At the transition-state theory on rev-vdW-DF2//r²SCAN+rVV10 level, the reaction MoCl5 → MoCl4* + Cl* at a full inhibitor layer of aniline (bound by aniline + OH* → C6H6N* + H2O; 2.3 per nm²) on hydroxylated m-ZrO2(-111) with 4.5 bridging OH/nm² (supercell area 1.33 nm², p_gas = 10 Pa) (remark: not checked against measurements; an unconfirmed saddle; other bonds change too; the product can fall back, so it assumes a further step that takes 1 s; with estimated vibrations) shows a log10(net TOF / s⁻¹) at 250 °C, without competing reactions of -0.6, a log10(net TOF / s⁻¹) at 400 °C, without competing reactions of -3.0 and a log10(net TOF / s⁻¹) at 550 °C, without competing reactions of -5.0.
At the PBEsol on r²SCAN geometries level, copper on a titanium site at a coherent twin boundary on (111) passing through the cation plane in titanium(III) nitride in Fm-3m (remark: not checked against measurements; the reference site may not be converged) shows a ΔE_seg (site adjacent to the fault plane, nearest position, negative = segregation favored) of 0.233 eV and a ΔE_seg (most favorable site near the fault, negative = segregation favored) of 0.025 eV.